Simulation summary

According to PET-OMAD-S (machine-learned potential), GeSi5N8 (F-43m) (at 2 GPa) has a lattice thermal conductivity (κ_xx + κ_yy + κ_zz)/3 at 300 K of 84.54 W/m·K and a direction-averaged lattice contribution to the thermal conductivity at 300 K with every element isotopically pure of 91.25 W/m·K.
At the PBEsol level, SrGeSeO₆ (P312) shows a single-crystal elastic constant C33 of 143.6 GPa, a single-crystal elastic constant C44 of 46.23 GPa, a Poisson's ratio ν_H in the Hill approximation of 0.283, a v_L (polycrystal) of 6.262 km s⁻¹, a transverse wave speed c_T in a polycrystalline solid of 3.444 km s⁻¹ and a Debye temperature Θ_D from the average sound velocity of 491.4 K.